{"compound": "wurtzite AlN", "space_group": "P63mc", "system": "C on N's site next to Ga on Al's site, charge +1, spin 1, about C1 symmetry, nucleus: Al with 3 N at 1.85 to 1.89 Å and 1 C at 1.98 Å, 1.98 Å from the atom with the most spin", "method": "r2SCAN on HSE06 geometries", "quadrupole coupling eQVzz/h of ²⁷Al [MHz]": -4.00, "net spin on the atom (in its Voronoi cell) [electrons]": 0.010}